The (011) surface of Cu₂Ca₃O₅ (Immm) (a half-occupied layer of O termination above Cu, O and Ca) was studied in r2SCAN, where its local moment on the copper atoms nearest the surface equals 0.39 μ_B.
Within DD-RSH-CAM, F on Se's site in 2H-MoSe2 (P63/mmc) is found to have a charge-state transition level (0/+1) referenced to the VBM of 0.53 eV and a charge-state transition level (0/+1) under the CBM of 0.86 eV.
Within HSE06, S incorporated on the Cl sublattice (S_Cl) in ordered MgBr₀.₅Cl₁.₅ (R3̄m) is found to have a charge-state transition level (+1/+3) referenced to the VBM of 0.81 eV, a charge-state transition level (+1/+3) under the CBM of 5.71 eV, a charge-state transition level (0/+1) referenced to the VBM of 1.32 eV, a charge-state transition level (0/+1) under the CBM of 5.20 eV, a charge-state transition level (-1/0) referenced to the VBM of 2.51 eV and a charge-state transition level (-1/0) under the CBM of 4.01 eV.
F on Se's site in trigonal Se (P3121) was studied in r²SCAN+rVV10 with HSE06 band edges, where its charge-state transition level (0/+1) referenced to the VBM equals 0.23 eV, its charge-state transition level (0/+1) under the CBM equals 1.34 eV, its charge-state transition level (-1/0) referenced to the VBM equals 0.79 eV and its charge-state transition level (-1/0) under the CBM equals 0.78 eV.
Within r²SCAN+U, a neutral O vacancy defect (Vac_O) in perovskite UKO₃ (O-rich) is found to have a total moment difference (final − initial) of 0.0 μ_B.
The (100) surface of half-Heusler HfIrSb (F-43m) (ending in half a plane of Ir over HfSb, from the bulk band edges) was studied in HSE06, where its E_vac − E_VBM equals 4.58 eV.
A neutral Al vacancy in Ba2CuGa3Al4 (P-4m2) (site 1d at 0 0 0.5, Al-rich) was studied in r2SCAN, where its defect formation energy equals 1.05 eV.
The (10-4) surface of In4Sn3O12 (P1) (ending in O over 4 O, from the bulk band edges) was studied in r2SCAN, where its conduction band minimum below the vacuum level equals 5.40 eV.
The (100) surface of Cs₂Ge₂Se₅ (C2/c) (Se termination above Se and Cs, from the bulk band edges) was studied in r²SCAN+rVV10, where its E_vac − E_VBM equals 5.22 eV.
Be incorporated on the Ga sublattice adjacent to Li incorporated on the Ga sublattice (Be_Ga–Li_Ga) in monoclinic Ga₂O₃ was studied in HSE06 (remark: the host may rearrange around Be_Ga–Li_Ga(+2)), where its E_bind (positive if bound) for Fermi level at the host's own trapped hole's level equals 0.58 eV.
Within r2SCAN, the (100) surface of In₁₁Ni₆La₅ (Cmmm) (LaIn₅ termination above Ni) is found to have an electron work function of 3.73 eV.
The (001) surface of cristobalite-type GeO₂ (P4₁2₁2) (O termination above Ge, from the bulk band edges) was studied in HSE06, where its E_vac − E_VBM equals 10.75 eV.
Ho incorporated on the Ca sublattice (Ho_Ca) in CuCaN (P4₂/mmc) was studied in r²SCAN with HSE06 band edges (remark: further charges may be stable; 4f levels left out), where its charge-state transition level (0/+1) referenced to the VBM equals 1.37 eV and its charge-state transition level (0/+1) under the CBM equals 0.01 eV.
Within r2SCAN, the (101) surface of D022 Al₃Nb (I4/mmm) (a half-occupied layer of Al termination above Al and Nb) is found to have a surface energy of 2.10 J/m2.
The (001) surface of chalcopyrite CdGeP₂ (a half-occupied layer of P termination above CdGe) was studied in r2SCAN, where its surface energy equals 0.83 J/m2.
The (001) surface of Sc5RuAl4 (P4/mmm) (ending in Al over Sc, Al, Sc, Al, Sc and Al) was studied in r2SCAN, where its electron work function equals 3.77 eV.
The (1-10) surface of RbSbBrF3 (P-1) (ending in F over Sb) was studied in r2SCAN, where its surface energy equals 0.14 J/m2.
A single aluminum impurity atom in WTi₃ (Fm3̄m) was studied in r2SCAN (remark: it replaces W; with a chemical potential of -0.11 eV for the replaced atom), where its enthalpy of solution from the pure element equals -1.55 eV.
The (001) surface of PbSe₃ (P2₁/m) (Se termination above Pb, from the bulk band edges) was studied in r²SCAN+rVV10, where its E_vac − E_VBM equals 4.84 eV.
An O vacancy defect (Vac_O) in Bi₂SrO₄ (C2/m) (crystallographic site 4i, (x, y, z) = (0.33, 0, 0.58)) was studied in HSE06 (remark: further charges may be stable), where its charge-state transition level (+1/+2) referenced to the VBM equals 2.24 eV, its charge-state transition level (+1/+2) under the CBM equals 1.54 eV, its charge-state transition level (0/+1) referenced to the VBM equals 2.26 eV and its charge-state transition level (0/+1) under the CBM equals 1.52 eV.
Antisite Se on the Te sublattice (Se_Te) in Al₂Cu₂Te₃Se (C2) (4c site (0.25, 0.74, 0.76), most favorable growth conditions for this defect) was studied in r²SCAN+rVV10 with HSE06 band edges, where its formation energy at the VBM for charge state 0 equals 0.05 eV, its formation energy at the VBM for charge state -1 equals 2.62 eV and its formation energy at the VBM for charge state -2 equals 4.29 eV.
Within r2SCAN, the (010) surface of Co₅La (Imma) (Co termination above 2 Co and, on the other side, LaCo termination above Co) is found to have an average surface energy of 1.56 J/m2 and an average of the principal surface stresses (mean of both faces, tension positive) of 1.5 N/m.
N incorporated on the S sublattice (N_S) in In₂Bi₄S₉ (P3̄c1) (12g site at (0.03, 0.35, 0.91), under growth conditions most favorable to the defect) was studied in r²SCAN+rVV10 with HSE06 band edges, where its formation energy at the VBM for charge state +1 equals 2.96 eV and its formation energy at the VBM for charge state -1 equals 3.18 eV.
Ti incorporated on the Hf sublattice adjacent to a Hf vacancy defect (Ti_Hf–Vac_Hf) in HfO₂ (Pca2₁) was studied in HSE06 (remark: Ti_Hf–v_Hf(-6) may not be converged; Ti_Hf–v_Hf can rearrange into a lower defect; v_Hf(-4) may not be converged; v_Hf can rearrange into a lower defect), where its E_bind (positive if bound) for Ti_Hf′′ + Vac_Hf′′′′ -> (Ti_Hf-Vac_Hf)′′′′′′ equals -0.97 eV.